Computed values

amorphous In-Zn-O with In:Zn = 1:3, O atom (bonded to 2 In and 2 Zn; 3.15 Å from the defect) (the higher in coupling of 2 such) at an O vacancy holding one H (charge -1; as H on metal; the missing O was bonded to 2 In and 1 Zn; nearest metals Zn at 1.9 Å, In at 2.1 Å, In at 2.2 Å, Zn at 2.6 Å and Zn at 2.9 Å) by HSE06 on r²SCAN geometries (remark: such values missed their lab check; a learned potential made the glass; it may ionize in a larger cell; metals trap two of the electrons, and in HSE06 such forms are almost never as stable as charge +1) → oxygen-17 quadrupolar coupling C_Q 3.83 MHz
clean GaP(001)-2×4 with mixed dimers, reaction Sb(CH3)3(g) → Sb(CH3)2* + CH3* (dissociative adsorption; Sb(CH3)2 goes to the P atom and CH3 to the Ga atom) at the two atoms of one dimer (bare Ga and bare P), 2.36 nm² cell by transition-state theory on rev-vdW-DF2//r²SCAN+rVV10 (remark: r2SCAN+rVV10 missed its lab check on barriers) → log10 of the reaction rate per free site (s⁻¹) from the gas phase at 1 Torr and 400 °C -3.5, log10 of the reaction rate per free site (s⁻¹) from the gas phase at 1 Torr and 550 °C -2.4, log10 of the reaction rate per free site (s⁻¹) from the gas phase at 1 Torr and 700 °C -1.6, decadic logarithm of the unimolecular rate constant (s⁻¹) for reaction of the adsorbed complex at 400 °C 1.3, decadic logarithm of the unimolecular rate constant (s⁻¹) for reaction of the adsorbed complex at 550 °C 3.4, decadic logarithm of the unimolecular rate constant (s⁻¹) for reaction of the adsorbed complex at 700 °C 4.8
an O dangling bond (backed by one Hf) with Cl in place of the O near the interface of amorphous HfO2 on monolayer WS2, 2.0 Å into the amorphous HfO2 from interface 1 by r²SCAN+rVV10 (remark: one site in one model; shallow levels aren't counted) → equilibrium defect charge for any Fermi-level position within the band gap of monolayer WS2 0.00 e
Ga7AlAs8 (F-43m), interstitial Fe, an ordered alloy by DD-RSH-CAM (remark: a lower state may be missing; spin-orbit coupling matters here, and is left out; less sure for a partly filled d or f shell; this method missed its lab check) → trap level Et − Ev (2+/+) 0.75 eV, trap depth Ec − Et (2+/+) 0.96 eV
amorphous In-Zn oxide (In:Zn = 1:5), In atom (neighbours O at 2.13, 2.14, 2.17, 2.18, 2.19 and 2.23 Å; nearest metal Zn at 2.87 Å), defect-free, quenched sample 3 by r2SCAN meta-GGA (remark: not checked against measurements; a learned potential made the glass) → initial-state indium 1s core-electron binding energy minus its mean value in the film without defects -0.54 eV
interfacial S at coincident Ru(0001)/TiN(001), energetically preferred site, 1.01 nm² of interface per solute atom, 16:11 surface cells matched at 4.3°, mismatch strain of 3.1% and -0.2% taken up by TiN by r2SCAN meta-GGA (remark: an idealized interface, with no sites tried inside the TiN) → minimum S-Ru distance from the solute 2.34 Å, minimum S-Ti distance from the solute 2.62 Å, QTAIM charge of the S solute -0.76 e, Voronoi cell volume of the S solute 13.5 Å^3
monoclinic HfO2 (P21/c), Nb on Hf's site next to a vacancy of O, charge -3, spin 1, on the O site with 3 Hf at a mean 2.08 Å, about C1 symmetry, nucleus: O with 2 Hf at 1.99 to 2.06 Å and 1 Nb at 2.10 Å, 2.1 Å from the atom with the most spin by HSE06 hybrid DFT (remark: the ground state is unsure) → Fermi contact hyperfine coupling a_iso of ¹⁷O 3.28 MHz, ¹⁷O dipolar hyperfine coupling T (A∥ = a_iso + 2T) 1.49 MHz, ¹⁷O quadrupolar coupling constant CQ -1.22 MHz, electric field gradient asymmetry parameter 0.38, atomic spin population (Voronoi partitioning) 0.083 electrons, net s-electron spin within the atom's projector augmented-wave sphere -0.001 electrons
a-SiO_x with x = 1.5 (simulation cell: Si44O66), one He atom, most stable site in a single supercell, center 3.04 Å from the nearest unperturbed host atom, shortest guest–host distance d(He–O) = 3.04 Å by r²SCAN+rVV10 (remark: not checked against measurements; the glass is a bond-switching model) → solution energy (relative to the free gas, negative if bound) -0.05 eV, ΔZPE of dissolution 0.02 eV
Mg at the position of one Hf atom in amorphous HfO2 between Ru(0001) electrodes, interface #1, 2.9 Å from the electrode's outermost atomic layer, first shell of 5 O and 3 Ru, 10.5×10¹³/cm² by r2SCAN meta-GGA (remark: one site in one model; includes a wider rearrangement of the stack; another form of the defect shifts it differently; only its sign was checked against measurements) → ΔΦB,n (> 0 when the effective work function increases) 0.52 eV
AlP (F-43m) with Ge on 3.12% of the Al sites (7.6×10²⁰ cm⁻³), periodic array of neutral dopants, at the undoped r2SCAN lattice, no spin-orbit coupling by TASK on r²SCAN geometries (remark: the same calculation in HSE06 missed its lab check; the band is ill-defined, so it's taken as rigid; dopant states pin the Fermi level, so the carrier count is an estimate) → EF − E_VBM 2.597 eV
the reaction Ir(CH2CHCH2)(CO)3* → Ir(CH2CHCH)(CO)3* + H* on Ir(211) precovered with 2.2 CH2CHCH2 per nm², 1.82 nm² cell by optB88-vdW//rev-vdW-DF2 (remark: the same calculation in rev-vdW-DF2 missed its lab check on clean surfaces' barriers; it binds differently on the clean surface) → change in transition-state energy from the clean surface, with both energies relative to the gas 0.14 eV
non-crystalline In–Ga–Zn oxide with [In]:[Ga]:[Zn] = 1:4:1, Ga atom (bonded to 4 O; 3.33 Å from the defect) at an O vacancy holding one H (charge +1; as H on metal; the missing O was bonded to 1 In, 2 Ga and 1 Zn; nearest metals Ga at 1.8 Å, Zn at 2.1 Å, Ga at 2.3 Å, In at 2.4 Å and Ga at 3.5 Å) by r2SCAN meta-GGA (remark: such values missed their lab check; a learned potential made the glass) → ⁷¹Ga NMR quadrupolar coupling parameter C_Q 14.3 MHz, quadrupolar asymmetry parameter ηQ 0.18
CaMgSi2O6 (amorphous), one Ar atom, at one cell's bottleneck, in a ring of 1 Ca, 2 Mg, 3 Si and 6 O atoms, centred 1.53 Å from the nearest atom of the undisturbed glass, closest contact Ar to O 2.50 Å by r²SCAN on r²SCAN+rVV10 geometries (remark: not checked against measurements; a learned potential made the glass; bonds of the glass change) → permeation activation energy EP (maximum along the most favorable pathway through the glass, measured from the free gas) 3.65 eV, diffusion activation energy ED (maximum along the most favourable pathway through the glass, measured from the most stable site) 2.73 eV
ordered Hf0.5Zr0.5O2 (Pc), La–Y complex (La_Zr–Y_Zr), atomically ordered alloy, global-minimum geometry for each charge state q by r2SCAN meta-GGA (remark: the pair may not be bound; its two charges lie on unlike sites or axes; not checked against measurements) → trap level Et − Ev (0/2-) 0.24 eV, pressure coefficient of the (0/-2) charge transition level with respect to the valence band edge 6 meV/GPa, pressure coefficient of the energy separation from the (0/-2) level up to the CBM 7 meV/GPa
TiSi (Pnma), Ge diffusing by the vacancy mechanism, on the Si site, paired with a V_Si, axes b < c < a by r2SCAN meta-GGA → Bader charge on Ge in the most stable configuration -1.44 e, m_Ge, lowest-energy state 0.02 μ_B, ground-state relaxation volume -1.5 Å^3, nearest germanium-silicon separation in the lowest-energy state 2.42 Å, nearest germanium-titanium separation in the lowest-energy state 2.56 Å
AlN, Ti–H complex (Ti_Al–H_i), charge -1, spin 1/2, about Cs symmetry, nucleus: Al with 4 N at 1.85 to 1.91 Å, 3.22 Å from the atom with the most spin by r²SCAN on HSE06 geometries → ²⁷Al nuclear quadrupole coupling constant (NQCC) -4.10 MHz, atomic spin population (Voronoi partitioning) 0.006 electrons
rutile TiO2 (P42/mnm), W on Ti's site, charge 0, spin 1, about Cs symmetry, nucleus: Ti with 6 O at 1.88 to 2.01 Å, 2.89 Å from the atom with the most spin by HSE06 hybrid DFT (remark: hardly checked against measurements for such a metal; much of the isotropic part may be the PAW potential's error; the orbital term is left out, and may be large) → isotropic part of the ⁴⁷Ti hyperfine tensor 0.16 MHz
sublimation 1/3 Sn3(Me)6S3(s) → SnC2H6S(g), crystallizing as discrete molecules in P43212, with Z = 4 for the primitive cell by r²SCAN-D4//rev-vdW-DF2 (remark: the same calculation in rev-vdW-DF2 missed its lab check on differences between like compounds) → molar enthalpy of sublimation at T = 298 K 210.0 kJ mol⁻¹
Si0.5Ge0.5(100)-(2×1), with one F on each dimer atom, etch step (*Ge)(*Si)(*SiF)GeF + H(g) → (*Ge)(*Si)GeHF + *SiF• (H• breaking the Ge-Si dimer bond, from the Ge side), at a site with one Ge that starts bonded to F at 1.75, Si at 2.40, Si at 2.47 and Ge at 2.44 Å, whose 2.47 Å bond breaks, 1.22 nm² cell by RPBE//r²SCAN+rVV10 (remark: not checked against measurements; one random arrangement of the alloy) → ΔE_rxn (separated reactants → product, best site found) -1.11 eV
(111)-oriented Si surface capped with H atoms, reaction GeH3SiH3(g) + H* → SiH3* + GeH4(g) (exchange with a surface group; the molecule's Si atom gives one of its own H atoms to the leaving group, and takes the surface's) at a surface Si atom, cell area 1.15 nm² by HSE06-D3(BJ)//r²SCAN+rVV10 (remark: not checked against measurements) → E(TS) − E(adsorbed reactants) 1.86 eV, transition-state energy relative to the separated reactants 1.52 eV, reverse barrier from the adsorbed products 2.05 eV, overall energy barrier including desorption (largest rise from any state to a subsequent one) 1.86 eV
Ni2Al3 (P-3m1), Au diffusing by the vacancy mechanism, replacing nickel, with a nickel-site vacancy as its partner by r2SCAN meta-GGA (remark: not checked against measurements) → Eb(solute–vacancy), with Eb > 0 for attraction 0.14 eV
SiGe (F-43m) with O replacing 1.56% of the Si atoms (3.7×10²⁰ cm⁻³), chemically ordered alloy, ordered neutral dopants, lattice constants fixed at pristine r2SCAN values, dopant site symmetry 3m, SOC neglected by LAK on r²SCAN geometries (remark: not checked against measurements; another form is close in energy, and other methods may prefer it) → doping-induced valence band edge shift (aligned at the host cores) -0.046 eV, spectral weight retained by the valence band edge 91 %, oxygen character of the valence band edge 0.7 %, CBM energy of the doped crystal relative to the pristine CBM, after alignment at the host cores 0.049 eV, fraction of spectral weight preserved at the conduction band edge 91 %, oxygen character of the conduction band edge 0.6 %
Zn2SnO4 (P4122) doped with 1.5×10^21 cm^-3 Ce on Zn sites (6.25% substitution), r2SCAN cell dimensions of the dopant-free crystal, periodic neutral dopants on 4-coordinate sites with O ligands, local point group 2, spin-orbit effects excluded by r2SCAN meta-GGA (remark: not checked against measurements) → minority-spin VB edge shift (doped − undoped), lowest split level -0.135 eV, share of the valence-band-edge spectral weight in its lowest-energy split component (minority spin) 36 %, energy shift on doping of the second-lowest component of the split valence band maximum in the minority-spin channel -0.008 eV, spectral weight of the next-to-lowest minority-spin level formed by the splitting of the top of the valence band 54 %
ZnO, vacancy–H complex (v_Zn–H_i), spin state with total moment 1 μB for defect charge 0 and 0 μB for defect charge -1 by DD-r²SCAN (remark: such values missed their lab check) → Eem^vert (e⁻ capture, initial q = 0) 1.19 eV, vertical optical ionization energy, electron to the conduction band, initial charge state -1 2.90 eV, Eem for hole capture at q = -1 (vertical, if radiative) 0.45 eV, optical ionization energy (vertical) for hole detrapping from charge 0 2.16 eV